Simulation summary

With r2SCAN+D4, we obtain for ZnZrTe in P4/nmm (remark: the magnetic order is undecided) a maximum magnetic moment on an individual atom of 0.17 μB, a spontaneous magnetization of 0.07 T, a spin polarization ratio at the Fermi energy (absolute value) of 14 % and an energy of the lowest non-ferromagnetic order relative to the ferromagnetic state of 2 meV per magnetic atom.
With isotropic Eliashberg theory in PBEsol, we obtain for Na2AuPb in F-43m a superconducting transition temperature from isotropic Eliashberg theory of 0.3 K.
With DFT (r2SCAN), we obtain for Ca2Mg2WSb2O12 in #12 a density ρ of 5.00 g/cm^3, a formation energy ΔEcp relative to the most competing phases of 76 meV per atom and a cohesive energy per atom of 5.33 eV/atom.
With hybrid DFT (HSE06), we obtain for ordered Na0.5Li0.5PbF3 in #146 a calculated energy band gap of 5.80 eV.
With r2SCAN+rVV10, we obtain for bismuth antimonide in #166 a net magnetization of 0.00 μB/atom.
Calculations on LuIrB2 in #62 with DFT (r2SCAN) yield a majority-minus-minority spin polarisation of the current of 0.0 %, a smallest unscreened plasma frequency for any polarisation direction of 1.35 eV, a plasma frequency maximized over polarization directions of 2.15 eV, a ρλ product of 60.5 10⁻¹⁶ Ω m², a resistivity times electron mean free path along the axis where the product is smallest of 41.2 10⁻¹⁶ Ω m² and a highest ρλ among the transport axes of 91.1 10⁻¹⁶ Ω m².
Calculations on La3Cu2Si4 in P-62m with r2SCAN+rVV10 yield a V/N of 21.3 Å^3/atom.
Calculations on Na2Te4O9 in P-1 with strained cells' stresses (r2SCAN) yield a longitudinal elastic modulus (AMSET input) of 56 GPa.
Calculations on chalcopyrite magnesium germanium diarsenide with r2SCAN+rVV10 yield a ΔHf of -0.34 eV/atom.
With DFT (r2SCAN), we obtain for Hf2TiCS2 in #160 a net magnetization of 0.00 μB/atom.
Calculations on Na2HgSnS4 in #82 with hybrid DFT (HSE06) yield a calculated smallest direct band-gap energy Eg,dir of 2.57 eV.
Calculations on Ti3Tc in Immm with DFT (r2SCAN) yield a net magnetization of 0.00 μB/atom.
Calculations on BaRu4Sb12 in #204 with PBEsol, Reuss's bound at 300 K yield a bulk modulus in the Reuss approximation at 300 K calculated with the PBEsol functional of 98.6 GPa.
Calculations on ZrPd2 in #139 with DFT (r2SCAN) yield a net magnetization of 0.00 μB/atom.
With DFT (r2SCAN), we obtain for ScInTe2 in #166 a ΔHf of -1.00 eV/atom.
Calculations on ordered Ba2SbI0.5Cl0.5 in #166 with an optimally tuned hybrid (PBE-based, with a spin-orbit correction) yield a calculated energy difference ΔEg between the smallest direct and fundamental band gaps using the optimally tuned (OT) hybrid of 0.20 eV.
With r2SCAN+rVV10, we obtain for Mg2NiPdSb2 in P-4m2 a V/N of 19.3 Å^3/atom.
With DFT (r2SCAN), we obtain for La3NiN3 in #123 a ΔHf of -1.32 eV/atom.
Calculations on Pd3In in Pm-3m with DFT (r2SCAN) yield a formation energy ΔEcp relative to the most competing phases of 30 meV per atom and a DOS at EF of 0.75 per eV per atom.
With PBEsol, for the best-conducting or the mean polarisation, we obtain for IrGaSi in #216 (wavelength: 532, thickness: 10) a lowest plasmon excitation energy (polarization-averaged or polarized along the best-conducting direction) of 19.86 eV.
Calculations on bismuth trichloride in #63 with optB86b-vdW yield a net magnetization of 0.00 μB/atom.
With DFT (r2SCAN), we obtain for Rb2Pd3Se4 in Fddd a net magnetization of 0.00 μB/atom.
Calculations on KLiTe in #129 with the Bethe-Salpeter equation (on r2SCAN's bands) yield a lowest singlet exciton binding energy from the Bethe–Salpeter equation of 0.261 eV and an energy offset ΔE of the lowest optically bright exciton from the lowest singlet state of 0.000 meV.
Calculations on caesium hafnium iodide in #164 with DFT (r2SCAN) yield a net magnetization of 0.00 μB/atom.
With linear response in PBEsol, we obtain for NaPo in #194 an electron-phonon coupling constant λ of 0.74.
Calculations on MgAuIn in #62 with DFT (r2SCAN) yield a width of the spectral range with hyperbolic behavior of 0.00 eV, a CIELAB chroma C*ab of 4, a CIE L* of 85, an a* (redness/greenness) of -4, a colour coordinate b* of -1 and a smallest principal plasma frequency ħω_p of 4.68 eV.
With hybrid DFT (HSE06), we obtain for K2MgF4 in I4/mmm a calculated energy band gap of 8.76 eV.
Calculations on B2 LuRh with DFT (r2SCAN) yield a ΔHf of -1.02 eV/atom.
With G0W0 with spin-orbit coupling, we obtain for KNaSb2S4 in C2 a calculated energy band gap of 2.32 eV.
With DFT-PBEsol, we obtain for CaNbO3(OH) in #4 a calculated energy band gap of 3.07 eV.
Calculations on CsFeP in #129 with DFT-PBEsol yield a net magnetization of 0.00 μB/atom.
Calculations on Sc2CCl2 in #166 (temperature: 600, doping: 20) with a constant relaxation time in r2SCAN with spin-orbit coupling yield a CRTA Seebeck coefficient α at an n-type carrier density of 10²⁰ cm⁻³ and 600 K of -294 μV/K and a thermopower at 600 K for hole doping of 10²⁰ cm⁻³ within the constant scattering time approximation of 340 μV/K.